Simulation summary

When BN: monolayer hexagonal BN with 3 C added and 1 N removed, structure ec8055 is calculated with PBEsol, the ΔE vs. initial structure is -0.48 eV.